We ran r²SCAN+rVV10 on Ag3 Rb1 Tb2 Te5 in Cmcm, orthorhombic and found that its density is 6.83 g/cc and its energy relative to competing phases is -19 meV atom⁻¹.